Task: estimate the PBEsol+D3(BJ) result for Sr₃AsSb [Pm3̄m, #221] (at 0.5 GPa).
Answer: volume 36 Å³ per atom

Q: What does GGA-PBEsol give for NaO₃F [P2₁3, #198]?
A: The mean electron mass is 4.53 electron masses.